We ran r2SCAN+rVV10 on Y6Mg3O2N2Se6F2(112) (space group P-1, no. 2) and found that its ionization potential (IP) is 5.26 eV. When the (110) surface of NbCoSi (space group F-43m) (no spin) is calculated with DFT-r2SCAN, the ionization potential (IP) is 4.27 eV. We ran r2SCAN+rVV10 on the (001) surface of TaTe2Cl6 (space group P-1) and found that its ionization potential (IP) is 7.35 eV. When the (001) surface of Cd14TiTe16 (space group P-421m) is calculated with r2SCAN+rVV10, the ionization potential (IP) is 5.81 eV. We ran DFT-r2SCAN on MgNi2O4(001) (space group I41/amd, no. 141) and found that its ionization potential (IP) is 5.41 eV. When the (101) surface of Mn2Ti2F15 (space group P21) is calculated with r2SCAN+U+rVV10, the ionization potential (IP) is 9.48 eV. When the (100) surface of Sc2Ga4O9 (space group C2/m) is calculated with DFT-r2SCAN, the ionization potential (IP) is 6.57 eV. When Li2BeZnGa2As4(114) (space group P-4m2, no. 115) is calculated with r2SCAN+rVV10, the ionization potential (IP) is 4.51 eV. We ran DFT-r2SCAN on the (100) surface of Sr3SiO5 (space group P4/ncc) and found that its ionization potential (IP) is 3.57 eV. We ran DFT-r2SCAN on magnetoplumbite-type calcium hexaaluminate(10-10) and found that its ionization potential (IP) is 5.75 eV. When MoO3 (Pnma) is measured, the ionisation energy is 9.5 eV. We ran DFT-r2SCAN on molybdenum trioxide(11-20) (space group R3c, no. 161) and found that its ionization potential (IP) is 8.44 eV. We ran DFT-r2SCAN on Zn2AlPN4(010) (space group Pc, no. 7) and found that its ionization potential (IP) is 5.32 eV. We ran DFT-r2SCAN on MgIn2GeN4(102) (space group I-42m, no. 121) and found that its ionization potential (IP) is 5.05 eV. We ran DFT-r2SCAN on the (001) surface of SrB2O4 (space group Pbcn) and found that its ionization potential (IP) is 6.18 eV. We ran DFT-r2SCAN on the (100) surface of Cs2BaSiO4 (space group P21/c) and found that its ionization potential (IP) is 3.25 eV. We ran DFT-r2SCAN on Ra3GaN3(110) (space group P4/mmm, no. 123) and found that its ionization potential (IP) is 2.11 eV. We ran r2SCAN+rVV10 on BiAlS3(001) (space group P21/m, no. 11) and found that its ionization potential (IP) is 6.54 eV. We ran r2SCAN+rVV10 on the (0001) surface of Sr2MgCl6 (space group P-3) and found that its ionization potential (IP) is 7.34 eV. When DyUO4(110) (space group Fd-3m, no. 227) is calculated with DFT-r2SCAN (remark: 4f levels left out), the ionization potential (IP) is 3.82 eV. When the (02-21) surface of Sr2BeZn3P4 (space group P-3m1) is calculated with DFT-r2SCAN, the ionization potential (IP) is 3.75 eV. We ran DFT-r2SCAN on AgAuO2(111) (space group P21/c, no. 14) and found that its ionization potential (IP) is 5.94 eV. We ran DFT-r2SCAN on the (111) surface of cubic HfO2 (space group Fm-3m) and found that its ionization potential (IP) is 7.15 eV. When aluminum tantalate(001) (space group I41/a, no. 88) is calculated with DFT-r2SCAN, the ionization potential (IP) is 7.74 eV. When ScGaS3(10-10) (space group P31c, no. 159) is calculated with r2SCAN+rVV10, the ionization potential (IP) is 5.95 eV. When YCuI4(001) (space group P4/nbm, no. 125) is calculated with r2SCAN+D4, the ionization potential (IP) is 5.65 eV. We ran DFT-r2SCAN on RuTeSe(001) (space group Pbca, no. 61) and found that its ionization potential (IP) is 4.99 eV. When the (103) surface of HgZn4BeTe6 (space group P-421m) is calculated with r2SCAN+rVV10, the ionization potential (IP) is 5.39 eV. We ran DFT-r2SCAN on the (010) surface of CaWO4 (space group P2/c) and found that its ionization potential (IP) is 7.73 eV. When germanium telluride(100) (space group Pca21, no. 29) is calculated with r2SCAN+D4, the ionization potential (IP) is 4.69 eV. When Ag2HgSnTe2S2(100) (space group C2, no. 5) is calculated with r2SCAN+rVV10, the ionization potential (IP) is 5.12 eV. When sodium gallate(100) (space group Pna21, no. 33) is calculated with DFT-r2SCAN, the ionization potential (IP) is 5.14 eV. When ZnBe2S3(100) (space group Cmc21, no. 36) is calculated with r2SCAN+rVV10, the ionization potential (IP) is 6.88 eV.